Simulation summary

We ran r2SCAN on cubic NiCu (#221) and found that its density of states within about 0.4 eV of the Fermi level is 0.941 states/eV per atom, its spin polarisation near the Fermi level is -48.68 % and its largest spin moment on one atom is 0.266 μB.
When a neutral Tl vacancy in Cr2Tl (I4/mmm) (27-atom cell) is calculated with r2SCAN, the density of states within about 0.4 eV of the Fermi level is 0.843 states/eV per atom.
We ran PBEsol on rhombohedral SnGe₂C (#160) and found that its density of states within about 0.4 eV of the Fermi level is 0.084 states/eV per atom.
We ran PBEsol on a neutral N interstitial in rock salt hafnium mononitride (32-site supercell) and found that its density of states within about 0.4 eV of the Fermi level is 0.280 states/eV per atom.
When the (112̄0) facet of hexagonal cobalt(II) telluride (CoTe) (#194) (5.9 Å slab) is calculated with PBE, the density of states within about 0.4 eV of the Fermi level is 1.013 states/eV per atom.
We ran PBEsol on trigonal Ga₃PAsSb (#156) and found that its density of states within about 0.4 eV of the Fermi level is 0.052 states/eV per atom.
We ran PW91 on trigonal SnGeSi (#156) and found that its density of states within about 0.4 eV of the Fermi level is 0.058 states/eV per atom.
We ran PBE on Ga substituting for Si (site 1 of 2) in Mn3Fe3Si2 (P-6m2) (16.7% Ga) and found that its density of states within about 0.4 eV of the Fermi level is 1.045 states/eV per atom, its spin polarisation near the Fermi level is 0.38 %, its net spin moment of the cell is 25.69 μB and its largest spin moment on one atom is 1.495 μB.
We ran LDA on an In atom occupying a Pb lattice site in monoclinic Sn₂PbSi₅ (#8) (substitution level 1/4) and found that its density of states within about 0.4 eV of the Fermi level is 0.147 states/eV per atom.
We ran LDA on a neutral monovacancy in diamond cubic tin (32-site supercell) and found that its density of states within about 0.4 eV of the Fermi level is 0.327 states/eV per atom.
We ran LDA on Ge substituting for Al (next to 1 Cu and 3 Ru) in RuCuAl4 (R-3m) (1 in 16) (remark: doubtful: the average over energy may be far from the value at the Fermi level itself, and can even change the other way) and found that its density of states within about 0.4 eV of the Fermi level is 0.380 states/eV per atom.
When rhombohedral GaAl (#166) is calculated with PBE (remark: doubtful), the density of states within about 0.4 eV of the Fermi level is 0.387 states/eV per atom.